{"compound": "LiHg2GaS4", "space_group": "I-4, no. 82", "method": "r2SCAN+rVV10", "average volume per atom [A^3/atom]": 22}
{"compound": "FeSi", "space_group": "P6/mmm, no. 191", "method": "r2SCAN meta-GGA", "average volume per atom [A^3/atom]": 13}